formula & case & theory & remark & result \\
\hline
wurtzite AlN with Gd on 33.3% of the cation sites & (0001) film at -2% biaxial strain, one quasi-random Al32Gd16N48 cell, uniform polarization reversal through the layered hexagonal structure & PBEsol & not checked against measurements & barrier height for polarization switching 444.9 meV per formula unit; E_reversed − E_initial (dopants fixed in place) 4.4 meV per formula unit \\
wurtzite AlN containing 20.8 at.% scandium relative to total cations & fully relaxed, one Al38Sc10N48 SQS, uniform switching through the layered hexagonal (P6_3/mmc) structure & r2SCAN & not checked against measurements & barrier height for polarization switching 149.1 meV per formula unit; E_reversed − E_initial (dopants fixed in place) 2.2 meV per formula unit \\
Pca2₁ HfO2 with 6.25% Y on cation sites and compensating vacancies on 1.56% of O sites, dopants filling adjacent cation planes perpendicular to the b axis in turn & stress-free Hf30Y2O63 supercell, uniform ferroelectric switching through the tetragonal phase & PBEsol & not checked against measurements & barrier height for polarization switching 58.2 meV per formula unit; E_reversed − E_initial (dopants fixed in place) 6.3 meV per formula unit \\
orthorhombic Pca2₁ ZrO2 & biaxial strain 0% in the (001) film plane, domain-wall-free polarization switching through the t-phase & HSE06 on r2SCAN+rVV10 geometries & not checked against measurements & barrier height for polarization switching 42.5 meV per formula unit \\
polar orthorhombic ZrO2 containing Sn on 6.25% of cation sites and uncompensated V_O on 1.56% of O sites & unstressed, one Zr30Sn2O63 SQS, uniform polarization inversion, polar → tetragonal → reversed polar & PBEsol & not checked against measurements & barrier height for polarization switching 38.4 meV per formula unit; E_reversed − E_initial (dopants fixed in place) 26.5 meV per formula unit; spontaneous polarisation along c, taken as half the switched charge 48.4 μC/cm2 \\
wurtzite GaN with Yb on 25% of the cation sites & stress-free, one quasi-random Ga36Yb12N48 cell, uniform polarization reversal through the layered hexagonal structure & PBEsol & not checked against measurements & barrier height for polarization switching 277.5 meV per formula unit; E_reversed − E_initial (dopants fixed in place) 6.7 meV per formula unit; spontaneous polarisation along c, taken as half the switched charge 115.9 μC/cm2 \\
polar Pca2₁ phase of ZrO2 with 6.25 cat.% Ge & (001)-oriented film at -2% biaxial strain, single Zr30Ge2O64 special quasirandom structure, lowest unconstrained polarization-switching path found for 32 formula units & LDA & not checked against measurements; the path passes a structure below both polar states & barrier height for polarization switching 5.6 meV per formula unit \\
wurtzite GaN co-doped with Zn on 2.08% of cation sites and O on 2.08% of anion sites & fully relaxed, one Ga47ZnN47O SQS, uniform switching through the layered hexagonal (P6_3/mmc) structure & LDA & not checked against measurements & barrier height for polarization switching 473.8 meV per formula unit; E_reversed − E_initial (dopants fixed in place) 0.0 meV per formula unit \\
wurtzite Al0.75Sc0.25N with Ga on 16.7% of the cation sites & (0001) film at -2% biaxial strain, one quasi-random Al28Sc12Ga8N48 cell, uniform polarization reversal through the layered hexagonal structure & LDA & not checked against measurements & barrier height for polarization switching 452.7 meV per formula unit; E_reversed − E_initial (dopants fixed in place) 4.1 meV per formula unit \\
Zn-Hf co-doped wurtzite AlN with 16.7% Zn and 16.7% Hf on the cation sites & fully relaxed, one Al32Zn8Hf8N48 SQS, uniform switching through the layered hexagonal (P6_3/mmc) structure & r2SCAN & not checked against measurements & barrier height for polarization switching 172.4 meV per formula unit; E_reversed − E_initial (dopants fixed in place) -7.9 meV per formula unit; spontaneous polarisation along c, taken as half the switched charge 120.6 μC/cm2 \\
polar Pca2₁ phase of Hf0.5Zr0.5O2 with 3.12 cat.% C & σ = 0, Zr16Hf15CO64 SQS (one configuration), lowest path found for P reversal of 32 f.u., no constraint on the path & r2SCAN+rVV10 & not checked against measurements & barrier height for polarization switching 70.1 meV per formula unit \\
polar orthorhombic (Pca21) Hf0.5Zr0.5O2 with Mg on 3.12% of the cation sites and compensating vacancies on 1.56% of the O sites & (001)-oriented film at 0% biaxial strain, single Zr16Hf15MgO63 special quasirandom structure, lowest unconstrained polarization-switching path found for 32 formula units & LDA & not checked against measurements; the path passes a structure below both polar states & barrier height for polarization switching 32.5 meV per formula unit \\